Simulation summary

HgIn2Ge2Si3As4 (space group Cc) by r²SCAN -> magnetic moment per atom 0.00 μB/atom